DFT results

[DFT (r2SCAN)] NaCa6TiSi4O16(O2) (space group P-1): number of 3d electrons per titanium atom in filled states = 1.9, mean energy of the filled titanium 3d states measured from the valence band edge = -2.76 eV, number of 3p electrons per silicon atom in filled states = 0.9, mean energy of the filled silicon 3p states measured from the valence band edge = -3.74 eV, number of 2p electrons per oxygen atom in filled states = 5.1, mean energy of the filled oxygen 2p states measured from the valence band edge = -2.25 eV
[DFT (r2SCAN)] CuAu6Zn8 (space group R-3): number of 3d electrons per copper atom in filled states = 9.8, centroid of the occupied Cu 3d PDOS (EF = 0) = -2.38 eV, number of 5d electrons per gold atom in filled states = 9.8, centroid of the occupied Au 5d PDOS (EF = 0) = -5.09 eV, number of 3d electrons per zinc atom in filled states = 10, centroid of the occupied Zn 3d PDOS (EF = 0) = -7.46 eV
[r2SCAN+rVV10] monoclinic Pb4(CO3)Cl6·H2O (space group P21/m): number of 2p electrons per carbon atom in filled states = 1.4, mean energy of the filled carbon 2p states measured from the valence band edge = -5.95 eV, number of 2p electrons per oxygen atom in filled states = 4.8, mean energy of the filled oxygen 2p states measured from the valence band edge = -3.62 eV, number of 3p electrons per chlorine atom in filled states = 5.5, mean energy of the filled chlorine 3p states measured from the valence band edge = -1.61 eV
[DFT (r2SCAN)] rhombohedral Ba3LiO6Ta (space group R-3c): number of 5p electrons per barium atom in filled states = 5.9, mean energy of the filled barium 5p states measured from the valence band edge = -10.54 eV, number of 5d electrons per tantalum atom in filled states = 2.4, mean energy of the filled tantalum 5d states measured from the valence band edge = -2.88 eV, number of 2p electrons per oxygen atom in filled states = 5.2, mean energy of the filled oxygen 2p states measured from the valence band edge = -1.42 eV
[r2SCAN+rVV10] C16H18Cu3N2O18P4 (space group P-1): number of 2p electrons per carbon atom in filled states = 2.7, mean energy of the filled carbon 2p states measured from the valence band edge = -5.32 eV, number of 3p electrons per phosphorus atom in filled states = 1.3, mean energy of the filled phosphorus 3p states measured from the valence band edge = -5.83 eV, number of 2p electrons per oxygen atom in filled states = 4.9, mean energy of the filled oxygen 2p states measured from the valence band edge = -3.71 eV
[DFT (r2SCAN)] HfPd5 (space group C2/m): number of 5d electrons per hafnium atom in filled states = 2.6, centroid of the occupied Hf 5d PDOS (EF = 0) = -3.25 eV, number of 4d electrons per palladium atom in filled states = 9.3, centroid of the occupied Pd 4d PDOS (EF = 0) = -2.90 eV
[DFT (r2SCAN)] tetragonal Ba4O10Ru3 (space group I4/mmm): number of 5p electrons per barium atom in filled states = 5.9, centroid of the occupied Ba 5p PDOS (EF = 0) = -12.15 eV, number of 4d electrons per ruthenium atom in filled states = 5.9, centroid of the occupied Ru 4d PDOS (EF = 0) = -3.96 eV, number of 2p electrons per oxygen atom in filled states = 5.0, centroid of the occupied O 2p PDOS (EF = 0) = -3.97 eV
[DFT (r2SCAN)] tetragonal NiPtRhZn (space group I-4m2): number of 3d electrons per zinc atom in filled states = 10, centroid of the occupied Zn 3d PDOS (EF = 0) = -7.13 eV
[r2SCAN+rVV10] monoclinic Cs3LaPu2Se6 (space group C2/m): number of 5f electrons per plutonium atom in filled states = 5.3, mean energy of the filled plutonium 5f states measured from the valence band edge = -0.60 eV, number of 4p electrons per selenium atom in filled states = 4.8, mean energy of the filled selenium 4p states measured from the valence band edge = -2.20 eV
[DFT (r2SCAN)] CaY2O4 (space group Cmcm): number of 4d electrons per yttrium atom in filled states = 1.2, mean energy of the filled yttrium 4d states measured from the valence band edge = -1.99 eV, number of 2p electrons per oxygen atom in filled states = 5.0, mean energy of the filled oxygen 2p states measured from the valence band edge = -1.40 eV
[r2SCAN+rVV10] rhombohedral Ag3CsRb2Sb2 (space group R-3m): number of 5p electrons per cesium atom in filled states = 6.0, mean energy of the filled cesium 5p states measured from the valence band edge = -9.25 eV, number of 4p electrons per rubidium atom in filled states = 6.0, mean energy of the filled rubidium 4p states measured from the valence band edge = -11.60 eV, number of 4d electrons per silver atom in filled states = 9.9, mean energy of the filled silver 4d states measured from the valence band edge = -3.87 eV
[DFT (r2SCAN)] stumpflite (PtSb): number of 5d electrons per platinum atom in filled states = 9.0, centroid of the occupied Pt 5d PDOS (EF = 0) = -3.96 eV, number of 5s electrons per antimony atom in filled states = 1.7, centroid of the occupied Sb 5s PDOS (EF = 0) = -9.90 eV, number of 5p electrons per antimony atom in filled states = 3.2, centroid of the occupied Sb 5p PDOS (EF = 0) = -4.32 eV
[DFT (r2SCAN)] tetragonal Ga2Ge3La3 (space group I4cm): number of 4p electrons per gallium atom in filled states = 2.0, centroid of the occupied Ga 4p PDOS (EF = 0) = -2.77 eV, number of 4s electrons per germanium atom in filled states = 1.3, centroid of the occupied Ge 4s PDOS (EF = 0) = -7.90 eV, number of 4p electrons per germanium atom in filled states = 2.8, centroid of the occupied Ge 4p PDOS (EF = 0) = -1.99 eV
[r2SCAN+rVV10] monoclinic AuBaBi2Pd (space group P21/m): number of 6s electrons per bismuth atom in filled states = 1.8, centroid of the occupied Bi 6s PDOS (EF = 0) = -11.07 eV, number of 6p electrons per bismuth atom in filled states = 3.7, centroid of the occupied Bi 6p PDOS (EF = 0) = -2.95 eV
[DFT (r2SCAN)] Hf4CoGe (space group I422): number of 4p electrons per germanium atom in filled states = 3.2, centroid of the occupied Ge 4p PDOS (EF = 0) = -3.38 eV
[DFT (r2SCAN)] Sc2TaB6 (space group P6/mmm): number of 3d electrons per scandium atom in filled states = 1.9, centroid of the occupied Sc 3d PDOS (EF = 0) = -2.97 eV, number of 5d electrons per tantalum atom in filled states = 3.8, centroid of the occupied Ta 5d PDOS (EF = 0) = -3.45 eV, number of 2p electrons per boron atom in filled states = 2.5, centroid of the occupied B 2p PDOS (EF = 0) = -4.39 eV